Calculated properties

## rhombohedral Li7TaO6 in R3, no. 146, +1% (10-10) biaxial strain, out-of-plane dimension fixed
evGW0@r2SCAN results
calculated band gap: 7.33 eV

## hexagonal MoFe5 in P-62m, no. 189
PBEsol+SOC results
calculated band gap: 0.00 eV

## beta-germanium telluride
r2SCAN results
calculated band gap: 0.19 eV
measured: GeTe (R3m): optical gap 0.5 eV

## Co5Al6 in Immm, +0.8% uniaxial strain along [100]
HSE06 results
calculated band gap: 0.00 eV

## Rb4AgH5 in R-3m, on the lattice of Rb4KH5
HSE06 results
calculated band gap: 2.09 eV

## SnC2N4 in Pn-3m
HSE06 results
calculated band gap: 5.18 eV

## rhombohedral CaB2GeO6 in R-3, no. 148
HSE06 results
calculated band gap: 6.74 eV

## triclinic InGaB2N4 in P1, no. 1
PBEsol results
calculated band gap: 1.83 eV

## K2PuCl6 in P-3m1
HISS results
calculated band gap: 3.79 eV

## monoclinic LuMnOTe2 in C2/m, no. 12, at the lattice parameters of LaMnOTe2
PBEsol+DMFT results
calculated band gap: 0.00 eV

## triclinic Nb3VAu2 in P1, no. 1
HSE06 results
calculated band gap: 0.00 eV

## B2 RhGa in Pm-3m, no. 221
WC results
calculated band gap: 0.00 eV